DFT results

formula; system; theory; remark; segregation energy from a substitutional site in bulk Cu (negative if bound) (most stable site) [eV]
Cl at the Σ13 (320)[001] symmetric tilt grain boundary in fcc Cu; one solute atom per 0.69 nm²; RPBE; the same calculation in r2SCAN missed its lab check; -0.85